Computed values

When Ge₄Lu₃ in #63 is calculated with r2SCAN, the magnetic moment is 0.00 μB per atom. We ran r2SCAN on K4CrS3 in Cc and found that its magnetic moment is 0.00 μB per atom. When Ag₉Sr₂Zn₈ in #166 is calculated with r2SCAN, the magnetic moment is 0.00 μB per atom. When AuF₄Fe in #53 is calculated with r2SCAN+U, the magnetic moment is 0.00 μB per atom. When Co₃I₁₄Li₆ in #2 is calculated with r2SCAN, the magnetic moment is 0.00 μB per atom. When PtW in #123 is calculated with r2SCAN, the magnetic moment is 0.00 μB per atom. When In₂MgS₄ in #166 is calculated with r2SCAN+rVV10, the magnetic moment is 0.00 μB per atom. We ran r2SCAN on Br₅K₂La₂O₂ in #139 and found that its magnetic moment is 0.00 μB per atom. We ran r2SCAN+rVV10 on B₂SSe in #31 and found that its magnetic moment is 0.00 μB per atom. We ran HSE06 on As₂Zn₃ in #115 and found that its magnetic moment is 0.00 μB per atom. We ran r2SCANh on Sr2YSbO6 in P21/c and found that its magnetic moment is 0.00 μB per atom. When As₂CuKMn in #119 is calculated with r2SCAN, the magnetic moment is 0.60 μB per atom. When AlK₂NaP₂ in #72 is calculated with r2SCAN+rVV10, the magnetic moment is 0.00 μB per atom. When Ca₂FeGaO₅ in #46 is calculated with r2SCAN+rVV10, the magnetic moment is 0.00 μB per atom. When Cs₂Li₂Se₄Sn in #72 is calculated with PBE, the magnetic moment is 0.00 μB per atom. We ran r2SCAN+D4 on BiBr₃ in #62 and found that its magnetic moment is 0.00 μB per atom.